Computed values

## cubic SrY6Te8 in No. 225
r2SCAN+rVV10 results
remark: metallic, and in good metals electrons carry most of the heat
bulk over shear modulus: 1.71
longitudinal sound speed: 4.17 km/s
transverse sound speed: 2.39 km/s
mean sound speed: 2.65 km/s
Debye temperature: 251 K
minimum lattice thermal conductivity: 0.50 W/(m K)

## orthorhombic Ca2SnS3 in No. 71
r²SCAN results
bulk modulus: 60 GPa